1. Ca5P8 [C2/m], +2% biaxial strain in the (001) plane, other dimensions held: LDA directional harmonic mean hole mass ⟨1/mh*⟩⁻¹ 0.663 m₀
2. Pb3GeS4 [#31]: HSE06 calculated energy band gap 1.67 eV
3. Sn2LaTaO6 (tin lanthanum tantalum oxide) [#148]: r2SCAN average electron effective mass 0.50 m₀
4. Sr2BaBN3 [#123]: sX-LDA calculated direct gap Eg,dir 0.418 eV
5. La2Zr2SiO9 [#12]: HSE06 calculated direct gap Eg,dir 5.458 eV
6. Zr2TiGe2 (zirconium titanium germanide) [#127]: OFR2 ΔHf -0.81 eV/atom
7. antimony pentachloride [#194]: r2SCAN+D3(BJ) ΔHf -0.85 eV/atom
8. Ag2CuPO4 [#1], [001] axis strained uniaxially by -1.6%: SevenNet-l3i5 (machine-learned potential) mean atomic volume 13.3 Å3/atom
9. P [Pm-3m], at 2.5 GPa: LDA density of states N(E) averaged over approximately EF ± 0.2 eV 0.303 states/eV per atom, average Fermi velocity 15.95 10⁵ m/s
10. Nb7Ru intermetallic [#229], [001] axis strained uniaxially by +4.5%: HISS calculated energy band gap 0.00 eV
11. PdIr3GeSi3 [#146]: r2SCAN mean atomic volume 13.8 Å3/atom
12. Sr2NiSO6 [#87]: SevenNet-0+D3(BJ) (machine-learned potential) (remark: doubtful) GH 81.59 GPa, Hill-averaged Young's modulus 205.8 GPa, ν (Hill average) 0.261, longitudinal wave velocity of the polycrystalline aggregate 6.752 km/s, vt (polycrystal) 3.839 km/s, Debye temperature (elastic) 573.8 K
13. montroydite (mercury(II) oxide), -2.4% strain along the [010] axis, no transverse cell relaxation: rev-vdW-DF2 calculated energy band gap 0.94 eV [experimental value: unstrained HgO (montroydite, Pnma): band gap = 1.9 eV]
14. NpN2 [Fm-3m]: LDA ΔHf -1.21 eV/atom
15. Ga2AlTe4 [Aem2]: r2SCAN (remark: doubtful: it includes the strain energy of another functional's geometry) ΔHf -0.35 eV/atom
16. MgHfZnCd [Cm]: SG4 density of states N(E) averaged over approximately EF ± 0.4 eV 0.412 states/eV per atom